First-principles data

Compound & Space group & Case & Theory & Result \\
\hline
Ti2CS & P63/mmc & +2% (0001) biaxial strain, out-of-plane dimension fixed & DFT (PBEsol) & density of states within about 0.2 eV of the Fermi level 0.268 states/eV per atom; energy relative to the unstrained cell 13.49 meV/atom; mean in-plane stress, positive in tension 8.461 GPa \\
zirconium molybdenum nitride (ZrMoN2) & P-6m2 & - & DFT (PBE) & density of states within about 0.2 eV of the Fermi level 0.510 states/eV per atom; mean Fermi velocity 2.509 10⁵ m/s \\
rock-salt LaTe & Fm-3m & - & r2SCAN meta-GGA & density of states within about 0.2 eV of the Fermi level 0.694 states/eV per atom; mean Fermi velocity 6.481 10⁵ m/s; Drude plasma energy (mean over directions) 4.943 eV; resistivity times mean free path, ρλ (mean over directions) 14.19 10⁻¹⁶ Ω m² \\
α-Sn & Fd-3m & +2.25% biaxial strain in the (110) plane & DFT (PBE) & density of states within about 0.2 eV of the Fermi level 0.088 states/eV per atom \\